DFT-r2SCAN gives the molecular O2 interstitial defect in a-InGaZnO4 (vs. gas-phase O2, Fermi level set to the CB edge) (remark: a learned potential made the glass; not checked against measurements, and a related check on crystals missed; without dispersion) a standard deviation among sites neighboring voids of the formation energy of the defect with charge 0 of 0.38 eV, a standard deviation among sites neighboring voids of the formation energy of the defect with charge -1 of 0.30 eV and a standard deviation among sites neighboring voids of the formation energy of the defect with charge -2 of 0.38 eV. ωB97M-V/SMD//B3LYP-D4 predicts that the intermediate in the aqueous cleavage of the Ga-O bond of Ga(OH)2(H2O)-OGa(OH)2(H2O) (a cluster model of Ga2O3) by NH3 (3 further explicit waters, etchant at 1 mol/L, a path on which the metal first binds the new group; at this point: with the bond whole and a new group other than water on the metal) has a WBI of the Ga–O bond to the leaving group of 0.52, an IAO atomic charge at the Ga centre of 1.40 e, a q_IAO(leaving O) of -0.84 e and a Wiberg bond order (WBO) of the new gallium–nitrogen bond of 0.48. transition-state theory on rev-vdW-DF2//r2SCAN+rVV10 gives (cyclopentadienyl)tris(dimethylamido)hafnium adsorbed on a full inhibitor layer of pivalic acid (bound by tBuCOOH + OH* → C5H9O2* + H2O; 2.8 per nm²) on amorphous SiO2 with 4.1 OH per nm² (1.45 nm² cell, gas at 10 Pa) (remark: not checked against measurements; one patch of a glass that a learned potential made; the slab has a lower form; with estimated vibrations) a log10 θ_eq of the intact molecule at 250 °C, neglecting reactions of -8.1. optB88-vdW//r2SCAN+rVV10 predicts that the reaction MoCl5 → MoCl4* + Cl* at a full inhibitor layer of butylphosphonic acid (bound by BuPO3H2 → PC4H10O3* + ½ H2; 5.9 per nm²), less one molecule per cell, on clean Mo(110) surface (cell footprint 1.54 nm²) (remark: not checked against measurements; an unconfirmed saddle; the inhibitors move aside, over an unknown barrier; the reference layer relaxed to a lower form) has a ΔE‡ relative to the separated reactants of -0.75 eV.